Calculated properties

*CH3CH2CH → *CH3CH2C + *H over Ir(100) was studied in r2SCAN+rVV10//rev-vdW-DF2 (remark: the same calculation in rev-vdW-DF2 missed its lab check), where its activation energy from the adsorbed reactant equals 0.10 eV.
Within r2SCAN+rVV10//rev-vdW-DF2, the reaction Ru(tmm)(CO)3* → Ru(CH2C(CH)CH2)(CO)3* + H* on Ru(10-15) precovered with 8.9 O per nm² (1.69 nm² cell, tmm: trimethylenemethane) (remark: the same calculation in rev-vdW-DF2 missed its lab check on clean surfaces' barriers; the layer rearranges into a higher form than its reference, and a lower one may exist; an adsorbed state may be short-lived; the layer has a lower arrangement that the search missed; the search may have missed a lower arrangement of the layer; the barrier may be too low, as DFT didn't follow the whole path) is found to have an activation energy from the adsorbed reactant of 1.34 eV.
CH3NH2(a) → CH3NH(a) + H(a) on RuAl(110)-Al/Ru was studied in r2SCAN+rVV10//rev-vdW-DF2 (remark: the same calculation in rev-vdW-DF2 missed its lab check; the slab's lower magnetic state isn't used), where its activation energy from the adsorbed reactant equals 1.14 eV and its TS energy vs. gas-phase reactant equals -0.22 eV.
the reaction Si2H6* → SiH3SiH2* + H* on Ni/Si-terminated NiSi(111) precovered with 0.6 iPr-dad per nm² (1.54 nm² cell, iPr-dad: 1,4-diisopropyl-1,4-diazabutadiene) was studied in r2SCAN+rVV10//rev-vdW-DF2 (remark: the same calculation in rev-vdW-DF2 missed its lab check on clean surfaces' barriers; an adsorbed state may be short-lived), where its activation energy from the adsorbed reactant equals 0.04 eV.
Within r2SCAN+rVV10//rev-vdW-DF2, the reaction H2O* → OH* + H* on Si-terminated IrSi(011) (axes b < a < c) precovered with 15.3 Si per nm² (1.57 nm² cell) (remark: the same calculation in rev-vdW-DF2 missed its lab check on clean surfaces' barriers; the surface itself rearranges; the layer is metastable) is found to have an activation energy from the adsorbed reactant of 0.10 eV and a reverse barrier referenced to the products adsorbed separately of 2.09 eV.
Within optB88-vdW//rev-vdW-DF2, decomposition of adsorbed CH2CH to adsorbed CH2 and adsorbed CH on the Rh(100) surface (remark: the same calculation in rev-vdW-DF2 missed its lab check) is found to have an activation energy from the adsorbed reactant of 1.06 eV.
Within r2SCAN+rVV10//rev-vdW-DF2, the elementary step SiH3N(CH3)2* → N(CH3)2* + SiH3* over the Si termination of NiSi2(111) in the presence of preadsorbed chlorine (8.7 atoms/nm²) (1.15 nm² cell) (remark: the same calculation in rev-vdW-DF2 missed its lab check on clean surfaces' barriers; the surface itself rearranges) is found to have an activation energy from the adsorbed reactant of 3.43 eV and a TS energy vs. gas-phase reactant of 3.05 eV.
Within optB88-vdW//rev-vdW-DF2, HCOOH* → COOH* + H* on ethylbenzene-precovered Mo(321) (1.2 molecules/nm²) (1.67 nm² cell, PhEt: ethylbenzene) (remark: the same calculation in rev-vdW-DF2 missed its lab check on clean surfaces' barriers) is found to have an activation energy from the adsorbed reactant of 0.41 eV and a reverse barrier referenced to the products adsorbed separately of 1.01 eV.
the reaction NiCp(NO)* → Ni(cyclo[CCHCHCHCH])(NO)* + H* on Al/Ni-terminated NiAl(110) precovered with 10.7 H per nm² (0.94 nm² cell) was studied in optB88-vdW//rev-vdW-DF2 (remark: the same calculation in rev-vdW-DF2 missed its lab check on clean surfaces' barriers; the layer rearranges into a higher form than its reference, and a lower one may exist; the barrier may be too high, as the path starts above the reactants' lowest state), where its activation energy from the adsorbed reactant equals 2.28 eV.
Within optB88-vdW//rev-vdW-DF2, the elementary reaction cyclo[CCCHCHCHCH]_ads → cyclo[CCCCHCHCH]_ads + H_ads over Si/Ti-terminated C54-type TiSi2(131) (axis setting a < b < c) (remark: the same calculation in rev-vdW-DF2 missed its lab check) is found to have an activation energy from the adsorbed reactant of 1.39 eV.
dissociation of adsorbed CH3CH into CH2CH* and H* on Al-terminated ZrAl3(110) (D0₂₃ structure) was studied in rev-vdW-DF2 (remark: this method missed its lab check), where its activation energy from the adsorbed reactant equals 1.23 eV.
Within RPBE//rev-vdW-DF2, the surface reaction NH2(a) → NH(a) + H(a) on the Si termination of HfSi(210) (unit cell axes b < c < a) is found to have an activation energy from the adsorbed reactant of 1.09 eV.
Within rev-vdW-DF2, the decomposition of adsorbed SiH to H and Si adatoms over cobalt/silicon-terminated CoSi2(110) (remark: this method missed its lab check) is found to have an activation energy from the adsorbed reactant of 0.63 eV.
H2O(ads) → OH(ads) + H(ads) on Al/Cu-terminated θ-CuAl2(101) was studied in r2SCAN+rVV10//rev-vdW-DF2 (remark: the same calculation in rev-vdW-DF2 missed its lab check), where its activation energy from the adsorbed reactant equals 0.52 eV and its TS energy vs. gas-phase reactant equals -0.15 eV.
the reaction SiH2Cl2* → SiHCl2* + H* on Si-terminated TaSi2(10-12) precovered with 9.2 Cl per nm² (1.53 nm² cell) was studied in optB88-vdW//rev-vdW-DF2 (remark: the same calculation in rev-vdW-DF2 missed its lab check on clean surfaces' barriers; the surface itself rearranges; the layer rearranges into a lower form than its reference; it may split as it lands; the layer has a lower arrangement that the search missed; the barrier may be too high, as the path starts above the reactants' lowest state; counts from the reactant's rearranged layer; the top may be too high, as its layer is in a higher form than the reactant's; may include a further rebuilding of the surface; the layer is metastable), where its activation energy from the adsorbed reactant equals 2.52 eV.
Within rev-vdW-DF2, SiHCl3(ads) → SiCl3(ads) + H(ads) on Si-terminated Mo3Si(110), CO-precovered at 3.0 nm⁻² (1.35 nm² cell) (remark: this method missed its lab check on clean surfaces' barriers) is found to have an activation energy from the adsorbed reactant of 0.09 eV.